Q: What does GGA-PBEsol give for a (001) slab of NaCl-type strontium monosulfide (t_film = 12.0 Å)?
A: The ionization energy is 4.6 eV.

Task: estimate the HSE06@PBE result for the (111) surface of Cs2TeI6 (Fm-3m) (13.4 Å film).
Answer: ionization energy 6.1 eV

Task: estimate the GGA-PBEsol result for a (110) slab of zincblende magnesium selenide (t_film = 10.5 Å).
Answer: ionization energy 6.2 eV

In the lab, CsI (Pm-3m) shows an ionisation energy of 6.45 eV (photoelectric threshold).
Task: estimate the DFT-LDA result for a (110) slab of caesium iodide (Fm-3m) (t_film = 10.8 Å).
Answer: ionization energy 5.4 eV

Q: What does GGA-PBEsol give for a (001) slab of orthorhombic NaO₄Cl (Cmcm) (t_film = 7.1 Å)?
A: The ionization energy is 7.7 eV.

Q: What does PBE+D3 give for a (11-20) slab of In₃PSb₂ (P3m1) (t_film = 6.8 Å)?
A: The ionization energy is 4.8 eV.

Task: estimate the GGA-PBE result for a (001) slab of monoclinic aluminum orthoniobate (t_film = 6.2 Å).
Answer: ionization energy 6.8 eV

Q: What does HSEsol give for a (11-20) slab of ordered In₀.₄Ga₀.₄Al₀.₂P (R3m) (t_film = 7.9 Å)?
A: The ionization energy is 5.8 eV.

In the lab, KCl (Fm-3m) shows an ionisation energy of 8.72 eV (photoelectric threshold).
Q: What does r²SCAN give for a (110) slab of rocksalt muriate of potash (t_film = 11.3 Å)?
A: The ionization energy is 6.1 eV.

Task: estimate the GGA-PBEsol result for a (11-20) slab of InGaAsBi (R3m) (t_film = 11.0 Å).
Answer: ionization energy 4.4 eV

Q: What does GGA-PBEsol give for a (111) slab of cubic argentous oxide (t_film = 10.9 Å)?
A: The ionization energy is 5.0 eV.

When MgO (Fm-3m) is measured, the ionisation energy is 6.7 eV (MIES).
Task: estimate the vdW-DF-cx result for a (001) slab of magnesium monoxide (Fm-3m) (t_film = 8.4 Å).
Answer: ionization energy 5.1 eV